DFT results

Within r2SCAN meta-GGA, ScSbO4 (space group #65) (-1% (010) biaxial strain) is found to have an atomic volume of 11.7 Å3/atom.
BaWO3 (space group #221) was studied in WC, where its atomic volume equals 13.1 Å3/atom.